Task: estimate the HSE06 result for S on O's site next to Sn on Si's site in alpha-quartz SiO2 [P3221] (remark: S_O–Sn_Si(+3) may not be converged; S_O(+2) may not be converged; the host may rearrange around S_O(+2)).
Answer: binding energy (positive if they attract) (S_O(+2) + Sn_Si(0) + h⁺ → S_O–Sn_Si(+3)) 2.73 eV

Task: estimate the r2SCAN with HSE06 band edges result for interstitial In in In2Ti2O7 [C2/m].
Answer: emission width at 300 K (hole capture at charge +1) 0.61 eV

Q: What does RPA+ on HSE06's orbitals give for Na$_{i}$ migration in CaF$_{2}$ (fluorite-type, q = +1) (remark: this method missed its lab check)?
A: The migration barrier (in all three dimensions) is 2.63 eV.

Q: What does r2SCAN give for triclinic BaY$_{2}$Si$_{2}$O$_{7}$F$_{2}$ (1 0 $\bar{3}$) [P$\bar{1}$] (terminated by a half layer of O over a half layer of O and F, from the bulk band edges)?
A: The electron affinity is 1.47 eV.